Calculated properties

GaAl₂Sb₃ in P3m1, No. 156 by DFT-PBEsol → calculated band gap 0.38 eV
Ga₂BAs₃ in Imm2, No. 44 by DFT-HSE06 → calculated band gap 1.17 eV